First-principles data

| crystal | space group | functional | result |
|---|---|---|---|
| Ca7SiN6 | Pbcn | r2SCAN | hole mass (along c) 2.7 m_e; hole mass (along a) 2.7 m_e; hole mass (along b) 6.7 m_e |
| KGaP2S7 | C2, #5 | r2SCAN | hole mass (along b) 1.3 m_e; hole mass (at 19° from the normal to the bc plane) 1.8 m_e; hole mass (at 19° from c) 11 m_e |